Relaxed structures from a DFT study of interstitial In near the interface of amorphous HfO2 on amorphous In3GaZn2O8

They can include metastable forms and reference structures, such as a clean host or a free molecule. Learned potentials proposed many of the starting structures, and made any amorphous part.

A periodic cell (Ga20Hf80In61O320Zn40, charge +1), relaxed in HSE06:
521
Lattice="11 11 0 -11 11 0 0 0 26.6804" pbc="T T T"
O 5.255 14.365 0.084
In -9.271 9.298 0.288
O 4.4 5.675 0.353
O -5.084 8.421 0.412
In 1.79 9.183 0.404
O 5.232 10.953 0.435
O 4.459 16.924 0.369
O -5.804 11.009 0.53
Ga 0.819 4.087 0.749
O 3.591 8.24 0.705
O -7.569 8.319 0.749
Ga 0.878 15.131 0.768
In -1.406 1.84 0.879
In -1.346 12.84 0.936
O -0.437 16.456 0.923
O -0.482 5.4 0.966
Zn 5.063 12.765 1.148
O 0.357 18.866 1.149
O 0.411 7.767 1.208
Zn -5.841 12.844 1.181
O -3.905 5.323 1.43
Zn 6.92 7.232 1.369
O -3.891 16.188 1.354
O 7.4 9.73 1.469
O -2.149 18.358 1.514
O -3.425 9.776 1.609
Zn -4.079 7.346 1.681
O -2.127 7.367 1.666
In -1.396 20.393 1.768
O 0.601 2.614 1.908
In -1.343 9.39 1.853
In -9.096 11.988 1.935
O 0.667 13.635 1.919
O 0.695 21.268 1.898
O 1.966 5.055 1.969
In -6.185 9.505 2.001
In 4.953 9.473 1.976
O 0.728 10.18 1.955
O 1.967 16.117 1.988
In 3.691 6.47 2.104
In 1.864 11.931 2.088
Zn 5.784 15.086 2.065
In 3.659 17.57 2.136
In -2.059 16.283 2.336
In -2.085 5.257 2.399
O 9.252 11.424 2.403
O -7.394 13.148 2.446
Ga 0.733 17.508 2.402
Ga 0.759 6.423 2.46
Zn 7.251 11.387 2.478
O -1.65 11.469 2.507
O 3.577 13.088 2.481
O 6.472 13.23 2.465
O -4.461 13.268 2.537
Zn -5.011 15.114 2.458
Zn -3.702 11.386 2.605
O 5.438 7.554 2.723
O -1.767 14.232 2.734
O -1.824 3.196 2.766
O -5.662 7.632 2.932
O 3.163 10.328 2.909
O -7.902 10.443 2.922
Zn 3.041 3.803 3.279
O 2.171 7.334 3.273
Zn 3.075 14.809 3.278
O 2.097 18.405 3.283
O 4.641 5.002 3.449
O 4.645 15.989 3.353
O 5.759 10.636 3.603
O -5.279 10.673 3.615
O -0.469 5.927 3.715
In 1.567 9.209 3.744
O -0.509 17.011 3.657
In 1.5 20.296 3.683
O -0.709 9.087 3.935
Zn -6.819 11.84 3.885
Zn 4.212 11.78 3.882
Zn 7.704 13.533 3.931
O -0.789 20.126 3.863
In 0 3.36 4.005
Zn -3.124 13.512 3.989
In 0.046 14.34 3.982
O -3.121 16.601 4.207
O 0.659 1.287 4.296
O -3.074 5.62 4.278
O 0.734 12.245 4.277
In -1.031 11.117 4.533
In 9.924 11.155 4.479
In -5.254 6.495 4.681
In 5.756 6.552 4.659
In -1.762 7.377 4.685
In -1.781 18.399 4.657
O 1.855 3.986 4.753
O 1.876 14.956 4.758
O -3.724 8.046 4.92
O 7.258 8.065 4.886
O -2.997 11.654 4.882
O 7.972 11.667 4.868
In -4.421 9.861 5.354
In 6.631 9.896 5.376
O -7.568 12.306 5.536
O 3.485 12.266 5.537
O -1.219 14.622 5.588
O -1.204 3.642 5.656
O 3.825 6.886 5.683
O -9.191 9.31 5.732
O -3.947 14.088 5.669
O 7.056 14.085 5.674
O 3.791 17.858 5.691
O 1.863 9.277 5.779
Ga -2.933 15.655 5.837
Ga -2.905 4.635 5.871
In 2.579 5.246 6.225
In 2.579 16.223 6.243
In -9.514 12.095 6.258
In 1.544 12.102 6.263
O -4.705 5.463 6.371
O -6.306 9.675 6.356
O 4.752 9.671 6.389
O -4.691 16.5 6.352
Ga -7.702 8.435 6.496
O -0.335 11.013 6.513
O 10.593 11.033 6.505
O -1.134 18.914 6.539
O -1.097 7.901 6.566
Ga 3.359 8.434 6.551
Ga -6.782 11.377 6.933
In -3.413 12.405 6.902
In 7.632 12.419 6.889
Zn -5.512 14.579 6.876
Zn 5.493 14.56 6.887
Zn 0.268 20.172 6.95
Zn 0.314 9.143 6.982
Ga 4.262 11.371 6.962
O -3.573 10.349 7.186
O 7.472 10.365 7.212
O 5.583 12.542 7.41
O -5.461 12.553 7.386
O -2.183 16.293 7.41
O 3.82 4.257 7.496
O -2.2 5.292 7.464
O 0.995 5.488 7.485
O 3.805 15.196 7.502
O 0.978 16.469 7.474
In -0.461 14.93 7.636
In -0.448 3.945 7.679
O 0.81 2.223 7.917
Ga -1.874 7.028 7.938
O -8.309 11.265 7.922
O 2.725 11.267 7.939
O 0.827 13.223 7.904
Ga -1.897 18.03 7.916
O -1.958 13.276 8.029
O -1.966 2.289 8.072
Zn -4.639 6.019 8.181
Zn -4.677 17.045 8.172
O 2.757 19.082 8.223
O 2.809 8.076 8.271
In -0.734 11.553 8.538
In 10.251 11.561 8.565
O -3.489 7.537 8.725
O 7.496 7.546 8.719
O 6.317 15.05 8.818
O -4.697 15.07 8.799
O 0.419 20.753 8.835
O 0.451 9.751 8.861
Zn 1.443 6.695 8.975
Zn 1.426 17.699 8.952
In -4.004 9.639 9.067
In 7.018 9.664 9.099
O -0.623 7.003 9.297
Zn -8.903 12.894 9.345
Zn 2.12 12.904 9.345
O -0.648 18 9.271
Zn -5.603 12.311 9.406
Zn 5.433 12.311 9.426
In 4.277 4.444 9.544
In -8.448 9.75 9.507
In 2.588 9.758 9.538
O -5.998 10.38 9.549
In 4.293 15.432 9.54
O 5.021 10.375 9.584
O -1.998 10.016 9.702
O 9.003 10.028 9.749
O -3.736 12.233 9.715
In -3.019 14.319 9.726
In -3.004 3.312 9.764
O -1.004 4.206 9.794
O -5.75 6.39 9.826
O 5.237 6.403 9.838
O 7.282 12.219 9.789
O -1.027 15.205 9.755
O -7.048 13.434 9.876
O 3.977 13.419 9.89
O 2.628 5.63 10.242
Ga -0.545 8.782 10.238
O 2.642 16.636 10.203
Ga -0.557 19.781 10.229
O -0.613 1.19 10.515
O -0.619 12.181 10.483
O 1.309 8.03 10.688
O -8.728 11.412 10.732
Ga -1.269 16.877 10.739
O 1.272 19.024 10.653
Ga -1.255 5.874 10.763
O 2.296 11.42 10.753
In -4.033 7.034 10.982
In 6.954 7.043 10.996
In 3.727 7.166 11.118
O -4.38 9.057 11.142
O 1.618 13.931 11.135
O -3.053 16.239 11.149
In 3.754 18.149 11.116
O 1.611 2.939 11.157
O -3.037 5.24 11.172
O 6.662 9.077 11.197
In -2.508 11.543 11.228
O -1.894 7.631 11.327
In 8.519 11.554 11.306
O -1.903 18.624 11.317
O -7.462 9.117 11.475
O 3.563 9.131 11.519
Ga -5.873 10.101 11.509
In -0.426 14.015 11.534
In -0.419 3.005 11.6
Ga 5.156 10.103 11.556
O -2.509 2.689 11.792
Zn -10.289 11.354 11.834
Zn 0.702 11.35 11.783
O -2.52 13.672 11.751
In -7.498 12.899 11.902
In 3.543 12.886 11.915
O -0.271 9.668 12.038
In 2.01 15.75 12.032
O -0.28 20.667 12.035
O 4.02 4.05 12.095
In 1.999 4.748 12.088
O -0.16 5.23 12.139
O 4.033 15.042 12.084
O -0.155 16.217 12.095
O -5.627 11.873 12.201
O 5.403 11.856 12.267
O -5.622 6.742 12.553
O 5.35 6.766 12.564
In 1.26 8.323 12.744
In 1.264 19.313 12.704
Zn -2.994 4.188 12.915
Zn -3.024 15.166 12.875
O -2.956 10.683 13.02
O 2.512 6.569 13.147
In -1.933 8.761 13.082
O 8.081 10.728 13.134
O -0.183 12.499 13.099
O 2.542 17.554 13.088
In -1.943 19.763 13.07
O -0.256 1.451 13.156
Ga 4.932 5.097 13.257
Ga 4.942 16.079 13.26
O -8.45 12.001 13.532
O -5.834 9.835 13.619
O 2.638 12.008 13.594
O 5.174 9.824 13.688
O -0.336 7.488 13.848
O -0.343 18.484 13.794
O 1.135 3.85 13.877
O 1.195 14.892 13.85
O 6.375 15.134 13.852
O -4.634 15.161 13.85
Zn -5.182 8.037 14.02
Zn 5.786 8.014 14.076
O -3.312 7.812 14.21
O 7.664 7.786 14.165
Zn -7.672 10.354 14.239
Hf -4.705 11.429 14.154
Hf -0.079 5.546 14.302
Zn 3.351 10.355 14.338
Hf 6.306 11.403 14.256
O -1.796 15.512 14.34
Hf -0.069 16.569 14.261
O -1.816 4.537 14.416
O 2.207 8.807 14.55
O 2.224 19.773 14.488
Zn -1.268 11.725 14.582
Hf 1.164 13.047 14.611
Hf 1.095 1.975 14.676
Zn 9.676 11.675 14.702
O 4.254 5.328 14.976
O 4.266 16.295 14.983
O -5.814 12.963 15.096
O 5.213 12.97 15.137
Hf 3.036 18 15.235
Hf 3.003 6.991 15.273
O 0.358 10.866 15.303
O -2.996 11.648 15.29
O -10.61 10.904 15.403
O 7.972 11.484 15.52
O -0.546 13.408 15.636
O -0.632 2.405 15.687
O 1.448 5.761 15.731
Zn -2.759 6.856 15.732
O -6.206 7.952 15.692
O 1.439 16.806 15.694
Zn -2.775 17.825 15.674
O 4.765 7.968 15.795
Hf -5.252 14.995 15.81
Hf 5.781 14.989 15.812
O -5.148 10.74 16.124
O -1.04 17.019 16.119
O -1.031 6.012 16.189
O -7.948 10.728 16.188
O 5.669 10.722 16.161
O -8.586 13.353 16.185
O 2.458 13.423 16.156
Hf -1.741 14.856 16.328
Hf -1.754 3.893 16.446
O 2.963 10.737 16.373
O -3.561 13.946 16.372
O -4.21 16.61 16.448
O -4.117 5.527 16.467
O 7.448 13.9 16.474
Hf 1.237 9.754 16.628
Hf -9.65 9.758 16.704
Hf -6.73 12.211 16.767
Hf 4.245 12.249 16.788
O 2.082 7.826 16.987
O 2.17 18.811 16.989
O 7.601 8.095 17.15
O -3.367 7.997 17.246
Hf -5.302 8.954 17.233
Hf -3.302 11.982 17.21
Hf 5.733 8.983 17.259
O -6.513 14.51 17.337
Hf 7.781 12.045 17.414
O 4.577 14.539 17.405
Hf 0.548 6.354 17.537
O 0.137 15.2 17.48
Hf 0.565 17.475 17.48
O -0.339 19.343 17.524
O 0.14 4.168 17.56
O -1.683 10.724 17.681
Hf 2.086 3.384 17.84
O -0.356 8.307 17.75
O 9.455 10.782 17.797
Hf 2.016 14.439 17.806
O -5.101 12.383 18.129
O -1.789 13.231 18.109
O -2.306 15.822 18.068
O -2.294 4.801 18.227
O 5.824 12.342 18.242
O -1.751 2.217 18.28
O -6.765 9.801 18.361
Hf -3.908 17.047 18.417
Hf -3.956 6.019 18.474
O -5.685 7.365 18.507
O -9.718 10.683 18.51
Hf -2.041 19.908 18.483
O 5.386 7.476 18.635
O -4.03 10.047 18.588
O 1 10.659 18.554
O -7.631 12.898 18.647
O 3.26 12.945 18.606
O 2.164 5.248 18.662
Hf -2.195 8.929 18.677
O 4.527 9.951 18.664
O 7.187 10.199 18.659
O 2.174 16.257 18.652
O 0.925 2.212 19.045
O 0.838 13.312 19.128
Hf -0.45 0.711 19.221
Hf -0.775 11.796 19.203
Hf -0.939 14.907 19.303
O -4.908 15.679 19.304
Hf -5.786 13.927 19.374
Hf 5.134 13.983 19.433
O -0.233 17.02 19.441
Hf -0.892 3.801 19.456
O -2.642 18.245 19.542
O -0.216 5.962 19.553
Hf -7.137 8.288 19.633
O 6.214 15.618 19.564
O -2.898 7.199 19.705
In 0.949 8.575 19.689
Hf 3.953 8.284 19.828
O 1.722 18.895 19.858
Hf 2.289 11.877 20.026
Hf 5.885 10.979 20.092
Hf -8.408 11.679 20.083
O -2.233 10.688 20.16
Hf -4.646 10.972 20.37
O 6.751 13.109 20.428
O -4.124 13.154 20.394
O -1.341 20.631 20.368
O -0.994 8.609 20.478
O -1.377 13.316 20.613
O -2.362 15.69 20.558
Hf 1.652 16.941 20.586
O -1.105 2.006 20.718
Hf 1.624 5.682 20.693
O 3.678 6.506 20.675
O 2.558 9.983 20.694
O -6.393 12.052 20.687
O 4.343 12.149 20.689
O 3.732 17.49 20.669
O -2.177 4.604 20.797
O -5.783 9.168 20.916
O -8.133 9.843 20.934
O 0.644 3.943 20.985
O -10.31 11.211 20.971
O 0.429 15.195 21.036
O 5.098 9.19 21.113
O 0.369 11.471 21.088
O -6.573 14.692 21.134
Hf -1.568 17.405 21.146
Hf -1.576 6.574 21.241
O 4.33 14.698 21.21
Hf 0.911 20.131 21.337
O -8.6 12.933 21.697
Hf 7.389 14.536 21.74
O 6.906 10.594 21.841
O 2.189 12.903 21.835
Hf -3.34 14.375 21.774
O 0.25 18.087 21.838
O 0.324 6.69 22
Hf -2.004 9.816 22.041
Hf 0.158 13.45 21.971
Hf 0.419 2.16 22.071
O -3.855 10.601 22.075
O -2.799 18.683 22.1
Hf 4.55 5.471 22.244
Hf 8.589 9.623 22.297
Hf 4.439 16.548 22.323
O -4.524 5.264 22.383
O -2.67 7.961 22.435
O -4.408 16.119 22.354
O 2.29 16.658 22.533
O 2.448 5.5 22.558
Hf 1.798 10.198 22.591
Hf -6.736 13.189 22.647
Hf -6.879 9.252 22.69
Hf 4.099 13.221 22.711
O 2.177 19.583 22.888
O -0.492 20.359 22.896
O -0.148 9.51 22.988
O -1.941 16.418 22.998
O -2.23 2.803 23.09
O -2.039 5.597 23.089
O 2.387 8.442 23.061
Hf 5.422 9.415 23.129
O 3.886 10.954 23.148
O -4.627 13.322 23.09
O 6.145 13.351 23.124
O -1.876 13.687 23.086
O 5.274 7.323 23.22
O -6.065 7.406 23.202
O -6.722 11.167 23.19
O -6.732 15.028 23.633
O 0.688 0.711 23.729
O 4.058 15.078 23.698
Hf -3.664 17.559 23.726
O 0.38 3.265 23.784
Hf -3.706 6.712 23.81
Hf 1.478 6.808 23.761
O -2.025 10.986 23.891
O 8.799 11.027 23.904
O 0.495 14.113 23.868
Hf 1.503 17.901 23.883
O 7.256 8.829 24.037
O 1.176 11.354 24.126
Hf 7.591 12.687 24.424
Hf -1.318 4.313 24.481
Hf -3.292 12.535 24.478
Hf -1.219 15.257 24.54
O -7.731 12.964 24.596
O 6.105 11.1 24.673
O 3.369 12.901 24.706
Hf -0.467 21.3 24.717
O -4.223 8.376 24.847
O 4.266 9.166 24.899
O -7.044 9.303 24.888
Hf -0.469 10.216 24.92
O -4.755 11.214 24.946
O 0.085 16.907 24.943
O -5.2 5.765 25.003
O 0.033 5.917 24.97
O 3.004 6.22 24.972
O -5.093 16.728 25.032
O 3.021 17.429 25.028
Hf 1.184 1.96 25.26
Hf -6.779 11.244 25.309
O -2.894 14.413 25.294
O 0.625 19.54 25.279
O -2.967 3.44 25.384
O 0.661 8.489 25.403
Hf 4.098 11.116 25.358
Hf 1.298 12.972 25.374
O -2.451 17.211 25.381
O -2.512 6.149 25.508
Hf 3.888 4.247 25.585
Hf 4.628 7.263 25.645
Hf -6.223 7.53 25.634
Hf 3.972 15.485 25.686
Hf 7.261 9.935 26.086
O -1.747 20.187 26.128
O -0.097 0.615 26.207
O -0.425 3.164 26.186
O -1.753 9.113 26.198
O -0.358 14.197 26.234
O 2.149 3.558 26.271
Zn -4.023 4.783 26.268
Hf -3.819 9.882 26.27
O -0.048 11.655 26.285
O 2.236 14.628 26.291
Zn -4.181 15.478 26.252
Hf -0.916 18.138 26.329
Hf -0.901 7.085 26.392
O -2.83 11.878 26.418
O 8.005 11.906 26.363
O -5.708 14.106 26.426
O 6.247 8.176 26.498
O -8.55 11.356 26.516
O 2.51 11.252 26.666
